Simulation summary

With hybrid DFT (HSE06), we obtain for Cl on O's site next to Li on Ga's site in β-Ga2O3 in C2/m (charge 0, spin 1/2, on the Ga site with 4 O at a mean 1.84 Å and the O site with 3 Ga at a mean 1.91 Å, about C1 symmetry, nucleus: Ga with 4 O at 1.83 to 1.86 Å, 3.28 Å from the atom with the most spin) (remark: the sign means little, as η is near 1) a C_Q(⁶⁹Ga) of 17.9 MHz and a η_EFG of 0.90.
Calculations on the (Mn(Ga)–V(Ga)) defect complex in wurtzite GaN in P63mc (charge +2, spin 5/2, about Cs symmetry, nucleus: Ga with 4 N at 1.92 to 2.00 Å, 3.17 Å from the atom with the most spin, mean of 2 alike) with hybrid DFT (HSE06) (remark: a state with opposed spins is lower; the ground state is unsure) yield a C_Q(⁶⁹Ga) of 28.0 MHz, a η_EFG of 0.23, a Voronoi spin population of the atom of 0.009 electrons, a l = 0 projected spin population in the atom's PAW sphere of 0.004 electrons, a net p-electron spin within the atom's projector augmented-wave sphere of 0.007 electrons and a d-projected spin magnetization within the atom's PAW sphere of -0.001 electrons.